DFT results

TASK on r2SCAN+rVV10 geometries gives P3̅m1 HfS2 with Ta at 3.1×10²⁰ cm⁻³ on 2.08% of Hf sites (bulk layered material, ordered neutral dopants, lattice constants fixed at pristine r2SCAN+rVV10 values, SOC neglected) (remark: not checked against measurements) a mean energy of the majority-spin Ta d level in the conduction band (above the valence band edge) of 2.00 eV, a bottom of the majority-spin Ta d level in the conduction band (above the valence band edge) of 1.83 eV, a top of the majority-spin Ta d level in the conduction band (above the valence band edge) of 2.07 eV, a filling of the majority-spin Ta d level in the conduction band of 0.0 % and a share on Ta of the majority-spin Ta d level in the conduction band of 39 %.